Computed values

At the hybrid DFT (HSE06) level, interstitial hydrogen in amorphous In2O3 (E_F at CBM, ½H2 as reference state, 180-atom structure no. 2) (remark: a learned potential made the glass; not checked against measurements) shows a ΔE_f of the most stable configuration among the sites, q = +1 of -1.83 eV and an E_form at the most stable site (q = -1, hydride only for q = -1) of 1.11 eV. At the DFT (r2SCAN) level, interstitial hydrogen in amorphous indium zinc oxide (In:Zn = 2:1) (E_F at CBM, ½H2 as reference state, 168-atom structure no. 4) (remark: a learned potential made the glass; not checked against measurements; the trap may ionise in a larger cell) shows a defect formation energy at the lowest-energy site (q = -1, OH beside two trapped electrons) of 0.46 eV. At the HSE06 (relaxed in HSE06) level, interstitial hydrogen in amorphous indium gallium zinc oxide (In:Ga:Zn = 4:2:3) (E_F at CBM, ½H2 as reference state, 168-atom structure no. 4) (remark: a learned potential made the glass; not checked against measurements; includes a lasting rearrangement of the glass) shows a defect formation energy at the lowest-energy site (q = -1, OH beside two trapped electrons) of 0.02 eV. According to HSE06 (relaxed in HSE06), interstitial hydrogen in amorphous indium zinc oxide (In:Zn = 1:5) (E_F at CBM, ½H2 as reference state, 150-atom structure no. 6) (remark: a learned potential made the glass; not checked against measurements; includes a lasting rearrangement of the glass) has a defect formation energy at the lowest-energy site (q = -1, OH beside two trapped electrons) of 0.48 eV. According to DFT (r2SCAN), oxygen vacancy in amorphous InGaZnO4 (cooling rate 3 K/ps) (E_F at CBM, ½O2 as reference state, 168-atom structure no. 1) (remark: a learned potential made the glass; not checked against measurements) has a ΔE_f of the most stable configuration among the sites, q = 0 of 2.87 eV. According to hybrid DFT (HSE06), interstitial hydrogen in amorphous indium zinc oxide (In:Zn = 1:2) (E_F at CBM, ½H2 as reference state, 156-atom structure no. 5) (remark: a learned potential made the glass; not checked against measurements; the trap may ionise in a larger cell; includes a lasting rearrangement of the glass) has a defect formation energy at the lowest-energy site (q = -1, OH beside two trapped electrons) of 0.38 eV. According to DFT (r2SCAN), oxygen vacancy in amorphous gallium–zinc oxide (Ga:Zn atomic ratio 1:5) (E_F at CBM, ½O2 as reference state, 150-atom structure no. 3) (remark: a learned potential made the glass; not checked against measurements) has a ΔE_f of the most stable configuration among the sites, q = +2 of 2.66 eV and a ΔE_f of the most stable configuration among the sites, q = 0 of 2.62 eV. According to HSE06 (relaxed in HSE06), interstitial hydrogen in amorphous indium gallium zinc oxide (In:Ga:Zn = 1:2:1) (E_F at CBM, ½H2 as reference state, 171-atom structure no. 3) (remark: a learned potential made the glass; not checked against measurements) has a ΔE_f of the most stable configuration among the sites, q = +1 of -0.77 eV and an E_form at the most stable site (q = -1, hydride only for q = -1) of 0.64 eV.